formula  system  functional  remark  log10 of the rate constant from the adsorbed state in s⁻¹ at 250 °C
amorphous HfO2 with 6.7 OH per nm²  reaction O-H* + HfCl4 → O-HfCl3* + HCl at a full inhibitor layer of octylphosphonic acid (bound by OctPO3H2 + OH* → PC8H17O3* + H* + H2O; 5.0 per nm²), 1.19 nm² cell, gas at 10 Pa  transition-state theory on optB88-vdW//r2SCAN+rVV10  not checked against measurements; a surface atom is drawn up, over an unknown barrier; from a constrained structure, not a true saddle; one patch of a glass that a learned potential made; the reference layer relaxed to a lower form; with estimated vibrations  -41.4